Calculated properties

amorphous In-Ga oxide (In:Ga = 1:2), O atom (bonded to 3 Ga; 3.84 Å from the defect) at interstitial H (charge -1; as H on metal; nearest metals Ga at 1.6 Å, In at 1.9 Å, Ga at 2.9 Å, Ga at 3.3 Å and In at 3.6 Å)
functional: HSE06 on r2SCAN geometries
remark: such values missed their lab check; a learned potential made the glass; usually not the lowest form at this charge
¹⁷O quadrupole coupling C_Q (eQV_zz/h): 5.30 MHz

amorphous In-Ga-O with In:Ga = 2:1, O atom (bonded to 3 In and 1 Ga; 3.21 Å from the defect) at an O vacancy (charge 0; the missing O was bonded to 2 In and 2 Ga; nearest metals In at 1.7 Å, Ga at 1.7 Å, In at 2.1 Å, Ga at 2.9 Å and Ga at 3.6 Å)
functional: LAK on r2SCAN geometries
remark: such values missed their lab check; a learned potential made the glass; includes a lasting rearrangement of the glass
¹⁷O quadrupole coupling C_Q (eQV_zz/h): 2.87 MHz

amorphous 2:3:1 indium-gallium-zinc oxide, O atom (bonded to 2 In and 2 Ga; 3.36 Å from the defect) at an O vacancy (charge 0; the missing O was bonded to 1 In, 1 Ga and 2 Zn; nearest metals Ga at 1.3 Å, Zn at 1.8 Å, Zn at 1.9 Å, In at 2.4 Å and In at 3.3 Å)
functional: DFT (r2SCAN)
remark: such values missed their lab check; a learned potential made the glass; the sign means little, as η is near 1
¹⁷O quadrupole coupling C_Q (eQV_zz/h): 2.26 MHz
EFG asymmetry parameter η: 0.93

amorphous In-Ga-O with In:Ga = 1:5, O atom (bonded to 3 Ga; 3.58 Å from the defect) at an O vacancy holding one H (charge -1; as H on metal; the missing O was bonded to 3 Ga; nearest metals Ga at 1.8 Å, Ga at 1.8 Å, Ga at 2.0 Å, Ga at 3.3 Å and Ga at 3.6 Å)
functional: LAK on r2SCAN geometries
remark: such values missed their lab check; a learned potential made the glass; metals trap two of the electrons, and in HSE06 such forms are almost never as stable as charge +1
¹⁷O quadrupole coupling C_Q (eQV_zz/h): 6.62 MHz

amorphous 3:1:1 indium-gallium-zinc oxide, O atom (bonded to 1 In, 2 Ga and 1 Zn at 1.86 to 2.30 Å), defect-free, quenched sample 7
functional: DFT (r2SCAN)
remark: such values missed their lab check; a learned potential made the glass; the sign means little, as η is near 1
¹⁷O quadrupole coupling C_Q (eQV_zz/h): 3.36 MHz
EFG asymmetry parameter η: 0.99

amorphous In-Ga-Zn oxide (In:Ga:Zn = 1:4:1), O atom (bonded to 1 In and 2 Ga; 2.62 Å from the defect) at interstitial H (charge +1; as a hydroxyl; nearest metals Ga at 2.5 Å, Ga at 2.5 Å, Ga at 2.8 Å, Ga at 2.8 Å and In at 3.0 Å)
functional: LAK on r2SCAN geometries
remark: such values missed their lab check; a learned potential made the glass
¹⁷O quadrupole coupling C_Q (eQV_zz/h): 4.95 MHz

amorphous Ga-Zn-O with Ga:Zn = 2:1, O atom (bonded to 3 Ga; 3.41 Å from the defect) at interstitial H (charge -1; as H on metal; nearest metals Zn at 1.6 Å, Zn at 1.7 Å, Zn at 2.8 Å, Ga at 3.0 Å and Zn at 3.1 Å)
functional: DFT (r2SCAN)
remark: such values missed their lab check; a learned potential made the glass; usually not the lowest form at this charge
¹⁷O quadrupole coupling C_Q (eQV_zz/h): 5.20 MHz
EFG asymmetry parameter η: 0.44

amorphous Ga-Zn-O with Ga:Zn = 1:1, O atom (bonded to 1 Ga and 2 Zn at 1.78 to 1.95 Å), defect-free, quenched sample 4
functional: DFT (r2SCAN)
remark: such values missed their lab check; a learned potential made the glass
¹⁷O quadrupole coupling C_Q (eQV_zz/h): 5.10 MHz
EFG asymmetry parameter η: 0.68

amorphous Ga-Zn-O with Ga:Zn = 1:5, O atom (bonded to 1 Ga and 3 Zn at 1.87 to 2.09 Å) (the higher in coupling of 2 such), defect-free, quenched sample 4
functional: HSE06 on r2SCAN geometries
remark: such values missed their lab check; a learned potential made the glass; the sign means little, as η is near 1
¹⁷O quadrupole coupling C_Q (eQV_zz/h): 2.82 MHz

amorphous In-Ga-Zn oxide (In:Ga:Zn = 2:1:2), O atom (bonded to 3 In and 1 Zn; 3.95 Å from the defect) at interstitial H (charge -1; as H on metal; nearest metals Zn at 1.6 Å, In at 1.9 Å, Ga at 3.4 Å, Zn at 3.5 Å and Zn at 3.5 Å)
functional: DFT (r2SCAN)
remark: such values missed their lab check; a learned potential made the glass; usually not the lowest form at this charge
¹⁷O quadrupole coupling C_Q (eQV_zz/h): -2.50 MHz
EFG asymmetry parameter η: 0.68

InGaZnO₄ in a low-density amorphous state at 5.53 g/cm³, O atom (bonded to 1 In, 1 Ga and 1 Zn; 3.48 Å from the defect) at two interstitial H from a split H2 (charge 0; as one H on metal and a hydroxyl; the metals nearest to either H are Zn at 1.7 Å, Zn at 1.7 Å, Zn at 2.3 Å, Ga at 2.4 Å and Ga at 2.6 Å)
functional: LAK on r2SCAN geometries
remark: such values missed their lab check; a learned potential made the glass
¹⁷O quadrupole coupling C_Q (eQV_zz/h): 5.16 MHz

amorphous In-Ga-Zn oxide (In:Ga:Zn = 3:2:1), O atom (bonded to 2 In and 1 Ga; 3.17 Å from the defect) at interstitial H (charge +1; as a hydroxyl; nearest metals Ga at 2.2 Å, Ga at 2.4 Å, Zn at 2.5 Å, In at 3.0 Å and In at 3.0 Å)
functional: DFT (r2SCAN)
remark: such values missed their lab check; a learned potential made the glass
¹⁷O quadrupole coupling C_Q (eQV_zz/h): 3.82 MHz
EFG asymmetry parameter η: 0.37

amorphous 1:3:6 indium-gallium-zinc oxide, O atom (bonded to 3 Ga; 3.87 Å from the defect) at an O vacancy holding two H (charge +2; as one H on metal and a hydroxyl; the missing O was bonded to 1 Ga and 3 Zn; nearest metals Ga at 1.6 Å, Zn at 2.1 Å, Zn at 2.1 Å, Zn at 2.6 Å and In at 3.4 Å)
functional: HSE06 on r2SCAN geometries
remark: such values missed their lab check; a learned potential made the glass
¹⁷O quadrupole coupling C_Q (eQV_zz/h): 4.33 MHz

amorphous In-Ga oxide (In:Ga = 3:1), O atom (bonded to 2 In and 1 Ga; 3.32 Å from the defect) at an O vacancy holding one H (charge +1; as H on metal; the missing O was bonded to 3 In and 1 Ga; nearest metals In at 2.1 Å, In at 2.1 Å, Ga at 2.4 Å, In at 2.6 Å and In at 3.6 Å)
functional: DFT (r2SCAN)
remark: such values missed their lab check; a learned potential made the glass
¹⁷O quadrupole coupling C_Q (eQV_zz/h): 5.88 MHz
EFG asymmetry parameter η: 0.50

amorphous 2:1:3 indium-gallium-zinc oxide, O atom (bonded to 2 In and 2 Zn at 1.95 to 2.26 Å), defect-free, quenched sample 3
functional: HSE06 on r2SCAN geometries
remark: such values missed their lab check; a learned potential made the glass
¹⁷O quadrupole coupling C_Q (eQV_zz/h): -2.79 MHz

amorphous In-Zn-O with In:Zn = 1:5, O atom (bonded to 1 In and 3 Zn at 1.98 to 2.28 Å), defect-free, quenched sample 6
functional: DFT (r2SCAN)
remark: such values missed their lab check; a learned potential made the glass; the sign means little, as η is near 1
¹⁷O quadrupole coupling C_Q (eQV_zz/h): 2.76 MHz
EFG asymmetry parameter η: 0.97

In₂O₃ with an amorphous structure, O atom (bonded to 4 In; 4.00 Å from the defect) at interstitial H (charge -1; as a hydroxyl; nearest metals In at 2.6 Å, In at 2.7 Å, In at 2.7 Å, In at 2.9 Å and In at 3.5 Å)
functional: DFT (r2SCAN)
remark: such values missed their lab check; a learned potential made the glass; it may ionize in a larger cell; metals trap two of the electrons, and in HSE06 such forms are almost never as stable as charge +1; includes a lasting rearrangement of the glass; the sign means little, as η is near 1
¹⁷O quadrupole coupling C_Q (eQV_zz/h): -2.84 MHz
EFG asymmetry parameter η: 0.96

amorphous 1:1:4 indium-gallium-zinc oxide, O atom (bonded to 4 Zn; 2.78 Å from the defect) at an O vacancy holding one H (charge -1; as H on metal; the missing O was bonded to 1 In, 1 Ga and 2 Zn; nearest metals Ga at 1.9 Å, Zn at 2.1 Å, In at 2.4 Å, Zn at 2.6 Å and In at 3.3 Å)
functional: DFT (r2SCAN)
remark: such values missed their lab check; a learned potential made the glass; it may ionize in a larger cell; metals trap two of the electrons, and in HSE06 such forms are almost never as stable as charge +1
¹⁷O quadrupole coupling C_Q (eQV_zz/h): 2.89 MHz
EFG asymmetry parameter η: 0.30

amorphous 1:1:2 indium-gallium-zinc oxide, O atom (bonded to 2 In and 2 Zn; to 2 In and 1 Zn without the defect; 1.81 Å from the defect) at an O vacancy (charge +2; the missing O was bonded to 2 In and 2 Zn; nearest metals Zn at 1.8 Å, In at 2.3 Å, In at 2.3 Å, Zn at 2.8 Å and Ga at 3.3 Å)
functional: HSE06 on r2SCAN geometries
remark: such values missed their lab check; a learned potential made the glass; the sign means little, as η is near 1
¹⁷O quadrupole coupling C_Q (eQV_zz/h): 2.52 MHz

amorphous In-Zn-O with In:Zn = 1:1, O atom (bonded to 1 In and 3 Zn; 2.96 Å from the defect) at an O vacancy (charge 0; the missing O was bonded to 4 In; nearest metals In at 1.4 Å, In at 2.0 Å, In at 2.4 Å, In at 2.5 Å and Zn at 3.3 Å)
functional: DFT (r2SCAN)
remark: such values missed their lab check; a learned potential made the glass
¹⁷O quadrupole coupling C_Q (eQV_zz/h): -1.96 MHz
EFG asymmetry parameter η: 0.78

amorphous 1:2:1 indium-gallium-zinc oxide, O atom (bonded to 1 In, 1 Ga and 1 Zn; 3.75 Å from the defect) at interstitial H (charge -1; as a hydroxyl; nearest metals Zn at 2.2 Å, Ga at 2.2 Å, In at 2.7 Å, Zn at 2.8 Å and Ga at 3.1 Å)
functional: DFT (r2SCAN)
remark: such values missed their lab check; a learned potential made the glass; metals trap two of the electrons, and in HSE06 such forms are almost never as stable as charge +1
¹⁷O quadrupole coupling C_Q (eQV_zz/h): 4.02 MHz
EFG asymmetry parameter η: 0.60

amorphous Ga-Zn oxide (Ga:Zn = 5:1), O atom (bonded to 2 Ga and 1 Zn; 3.28 Å from the defect) at interstitial H (charge +1; as a hydroxyl; nearest metals Ga at 2.4 Å, Zn at 2.5 Å, Zn at 2.5 Å, Ga at 2.6 Å and Ga at 2.8 Å)
functional: DFT (r2SCAN)
remark: such values missed their lab check; a learned potential made the glass; the sign means little, as η is near 1
¹⁷O quadrupole coupling C_Q (eQV_zz/h): -3.70 MHz
EFG asymmetry parameter η: 0.98

amorphous In-Zn-O with In:Zn = 1:2, O atom (bonded to 3 In and 1 Zn; 3.09 Å from the defect) at an O vacancy (charge 0; the missing O was bonded to 1 In and 3 Zn; nearest metals Zn at 1.7 Å, Zn at 1.8 Å, In at 2.2 Å, Zn at 2.7 Å and In at 3.0 Å)
functional: HSE06 on r2SCAN geometries
remark: such values missed their lab check; a learned potential made the glass; it may ionize in a larger cell; includes a lasting rearrangement of the glass
¹⁷O quadrupole coupling C_Q (eQV_zz/h): -2.90 MHz

amorphous In-Zn oxide (In:Zn = 1:3), O atom (bonded to 1 In and 3 Zn; to 1 In and 2 Zn without the defect; 3.13 Å from the defect) at an O vacancy with one H 3.7 Å away (charge -1; as H on metal; the missing O was bonded to 4 Zn; the metals nearest to the vacant site are Zn at 1.3 Å, Zn at 1.7 Å, Zn at 1.7 Å, Zn at 2.8 Å and In at 3.3 Å)
functional: LAK on r2SCAN geometries
remark: such values missed their lab check; a learned potential made the glass; it may ionize in a larger cell; metals trap two of the electrons, and in HSE06 such forms are almost never as stable as charge +1; includes a lasting rearrangement of the glass
¹⁷O quadrupole coupling C_Q (eQV_zz/h): 2.03 MHz